At the vdW-DF3-opt2 level, SrMgZn (P4/nmm) shows a DOS within ~0.2 eV of EF of 0.688 states/eV per atom.

According to DFT (PBEsol), the yttrium titanium indium carbide YTi2InC (P4/mmm, #123) has a DOS within ~0.2 eV of EF of 0.818 states/eV per atom, a G_Hill of 85.57 GPa, an isotropic Young's modulus in the Voigt–Reuss–Hill (VRH) scheme of 208.8 GPa, an elastic stiffness c11 of 264.5 GPa, an elastic stiffness c12 of 85.92 GPa and an elastic stiffness c13 of 40.49 GPa.